Task: estimate the HISS+SOC result for Nb6NiAu (space group Pm-3).
Answer: density of states within about 0.2 eV of the Fermi level 1.014 states/eV per atom